Calculated properties

* Li2Ca2MgSn2Te6 (R-3m): r²SCAN atomic volume 29 Å3/atom